Simulation summary

Ag [Fm-3m], free-standing 0.47 nm diameter [111] nanowire, 7 atoms per repeat
functional: PBEsol on rescaled r2SCAN geometries
remark: this method missed its lab check on elements' work functions; run without spin, though it may be magnetic
work function: 4.59 eV

an adlayer of CO on Si-terminated NiSi2(111), 1.15 nm² cell
functional: rev-vdW-DF2
work function (0.9 per nm²): 4.73 eV
mean Bader charge per adsorbate (0.9 per nm²): -0.50 e
work function (3.5 per nm²): 5.11 eV
mean Bader charge per adsorbate (3.5 per nm²): -0.60 e
work function (5.2 per nm²): 5.04 eV
mean Bader charge per adsorbate (5.2 per nm²): -0.58 e